Calculated properties

Crystal & Symmetry & Theory & Density of electronic states g(E) within roughly 0.4 eV on either side of the Fermi level [states/eV per atom] \\
\hline
Ca$_2$Au$_2$Ag$_2$SiGe$_3$ & #5 & LDA & 0.302 \\